Computed values

Compound, Symmetry, Functional, Result
AgBiPtS3, P212121, r2SCAN shifted to the HSE06 gap, refractive index along the a axis at 589 nm 4.00; RI at 589 nm (along b) 4.35; refractive index for 589 nm light polarised parallel to the c-axis 5.25
Ba5Ta2O11, C2/c, r2SCAN shifted to the HSE06 gap, index of refraction at 589 nm for light polarized 19° from the c-axis 1.98; RI at 589 nm (along b) 1.98; real part of the refractive index at 589 nm with the electric field 21° off the a axis 2.00